Calculated properties

According to r²SCAN, a hydrogen interstitial defect in AgBi4Dy4Pd3 [P-43m, cubic] (remark: 4f moments left out) has a H–host binding energy for a single guest atom of -0.02 eV, a relaxation volume Ω_rel of an interstitial hydrogen atom of 2.2 Å3 and a change in total magnetic moment of the cell on adding one H atom of 0.00 μB.
According to r2SCAN+rVV10, BaSiP2 [I-42d] has a volumetric mass density of 3.87 g cm⁻³, an energy relative to competing phases of 38 meV/atom and a cohesive energy of 4.39 eV atom⁻¹.
At the r²SCAN level, Fe3Ni [P4/mmm, tetragonal] shows a magnetic moment of 2.3 μB/atom.
At the GW (G0W0@r2SCAN) level, Au3N20O56Sb [P-1, triclinic] (start: r²SCAN) shows a computed Eg of 4.9 eV.